{"compound": "TiZrSnSiO8", "space_group": "P-1", "method": "hybrid DFT (HSE06)", "remark": "doubtful: it includes the strain energy of another functional's geometry", "ΔE_mix vs. C2/m TiSn2SiO8 and C2/m TiZr2SiO8 [meV/atom]": 12.30}